At the WC level, HfAs in No. 160 shows a density of states within about 0.4 eV of the Fermi level of 0.297 states/eV per atom.